When thortveitite (Sc2Si2O7) [C2/m] (at 3 GPa) is calculated with MGGAC, the hole mass (harmonic mean over directions) is 3.137 m_e.

Experiment gives unstrained SiC (3C, F-43m) a hole mass of 0.45 m_e. When 3C-silicon carbide (biaxially strained by -1% in the (111) plane) is calculated with GFN1-xTB (tight binding), the hole mass (harmonic mean over directions) is 0.746 m_e, the energy relative to the unstrained cell is 3.530 meV/atom and the mean in-plane stress, positive in tension is -5.091 GPa.

When hexagonal lithium peroxide (-1.5% strain applied along the [1-100] axis) is calculated with AM05, the hole mass (harmonic mean over directions) is 2.684 m_e.

We ran LDA on PbCd2SeTe2 [#156] (remark: doubtful: the gap is so narrow that the bands may be inverted) and found that its hole mass (harmonic mean over directions) is 0.261 m_e.

We ran r²SCAN+rVV10 on C2N4O4S3 [#15] (1.5 GPa) and found that its hole mass (harmonic mean over directions) is 2.436 m_e.

We ran PBEsol+U on Zn3SnSi2O8 [#12] (remark: doubtful) and found that its hole mass (harmonic mean over directions) is 4.789 m_e.

We ran r²SCAN on LiIrSi2O6 [#146] (remark: doubtful) and found that its hole mass (harmonic mean over directions) is 3.032 m_e.

We ran r²SCAN+D3(BJ) on WMoS2Te2 [R3m] (remark: doubtful: the gap is so narrow that the bands may be inverted) and found that its hole mass (harmonic mean over directions) is 0.686 m_e.

When Al5P2AsSb2 [#44] is calculated with r²SCAN, the hole mass (harmonic mean over directions) is 0.268 m_e.

When Cs2KRbSe6 [#8] is calculated with LDA, the hole mass (harmonic mean over directions) is 2.135 m_e.

When C4H5N3O2 [#1] (-1.5% strain applied along the [100] axis) is calculated with r²SCAN+rVV10, the hole mass (harmonic mean over directions) is 1.550 m_e.

When AlBr2I [#12] is calculated with LDA (remark: doubtful), the hole mass (harmonic mean over directions) is 1.704 m_e.

When CsKH2Cl4 [#97] (same cell size and shape as CsKH2Br4) is calculated with SCAN (remark: doubtful), the hole mass (harmonic mean over directions) is 2.003 m_e.

When LiIO3 (lithium iodate) [#173] (-1% strain applied along the [0001] axis) is calculated with r²SCAN, the hole mass (harmonic mean over directions) is 8.096 m_e.

When CaCdNb4O12 [#12] (-0.5% strain applied along the [010] axis) is calculated with r²SCAN (remark: doubtful), the hole mass (harmonic mean over directions) is 1.878 m_e.

We ran rev-vdW-DF2 on Hf2Zr2S7Se [P3m1] (+2% uniaxial strain along [0001], other dimensions held) and found that its hole mass (harmonic mean over directions) is 0.296 m_e, its energy relative to the unstrained cell is 0.812 meV/atom and its uniaxial stress, positive in tension is 0.675 GPa.